{"compound": "Pt2InGaAl", "space_group": "P3m1", "method": "r2SCAN+rVV10", "shear modulus of elasticity [GPa]": 55, "E [GPa]": 149}
{"compound": "CsNb2Ir17", "space_group": "P-3m1", "method": "DFT (r2SCAN)", "shear modulus of elasticity [GPa]": 43, "E [GPa]": 112}
{"compound": "AgIn3Sb2Te2", "space_group": "P-4m2", "method": "r2SCAN+rVV10", "shear modulus of elasticity [GPa]": 17, "E [GPa]": 46}
{"compound": "La₂TiTe₄Se", "space_group": "Pnma", "method": "r2SCAN+rVV10", "shear modulus of elasticity [GPa]": 35, "E [GPa]": 88}
{"compound": "PbO", "space_group": "Ibam", "method": "DFT (r2SCAN)", "shear modulus of elasticity [GPa]": 11, "E [GPa]": 27}
{"compound": "lime (CaO)", "method": "DFT (r2SCAN)", "shear modulus of elasticity [GPa]": 82, "E [GPa]": 200, "measured": "shear modulus 81.2 GPa (cubic), Young's modulus 181 GPa (polycrystal, 273 K)"}
{"compound": "ScNi4Si", "space_group": "Cmmm", "method": "DFT (r2SCAN)", "shear modulus of elasticity [GPa]": 86, "E [GPa]": 224}
{"compound": "cubic RbNbO₃", "method": "DFT (PBEsol)", "shear modulus of elasticity [GPa]": 123, "E [GPa]": 303}
{"compound": "CsTa₁₈Nb₄S₄", "space_group": "P4/mmm", "method": "DFT (r2SCAN)", "shear modulus of elasticity [GPa]": 40, "E [GPa]": 106}
{"compound": "Ba₅W₄O₁₅", "space_group": "P-3m1", "method": "DFT (r2SCAN)", "shear modulus of elasticity [GPa]": 72, "E [GPa]": 185}
{"compound": "PbLu₂Se₄", "space_group": "Pnma", "method": "r2SCAN+rVV10", "shear modulus of elasticity [GPa]": 30, "E [GPa]": 77}
{"compound": "InCrNbO₇", "space_group": "P-3", "method": "r2SCAN+rVV10", "shear modulus of elasticity [GPa]": 28, "E [GPa]": 71}
{"compound": "Nb₂O₃", "space_group": "P4/mmm", "method": "DFT (r2SCAN)", "shear modulus of elasticity [GPa]": 69, "E [GPa]": 185}
{"compound": "CaScGe", "space_group": "P4/nmm", "method": "DFT (r2SCAN)", "shear modulus of elasticity [GPa]": 38, "E [GPa]": 92}
{"compound": "Mg₄InGa₇Te₁₆", "space_group": "P-4", "method": "DFT (r2SCAN)", "shear modulus of elasticity [GPa]": 16, "E [GPa]": 40}
{"compound": "Sc₃C₂", "space_group": "C2/m", "method": "DFT (r2SCAN)", "shear modulus of elasticity [GPa]": 72, "E [GPa]": 177}